Computed values

Crystal	Case	Functional	Remark	Outward E_kin of Ge after escape (estimate for 10.42 eV recoil) [eV]
(100)-oriented Ge slab with a 2×1 reconstruction and every dimer atom singly terminated by Cl	recoil ejection of Ge from the surface, kick along the outward normal to Ge, 4 Ge-Ge bonds to the surface, 3.28 Å below the highest atom, 1.28 nm² cell at 0 K	r2SCAN molecular dynamics	not checked against measurements	0.07